Simulation summary

r2SCAN+U predicts that HgIn2NpBr6 [R3] has a mean Bader basin volume V_Bader of Hg of 48.0 Å³, a mean Bader basin volume V_Bader of In of 32.3 Å³, a mean Bader basin volume V_Bader of Np of 19.6 Å³ and a mean Bader basin volume V_Bader of Br of 41.2 Å³.

HSE06 predicts that Re2RbCs3O8 [C2/m] has a size of the largest magnetic moment inside any rhenium atomic sphere of 0.30 Bohr magnetons.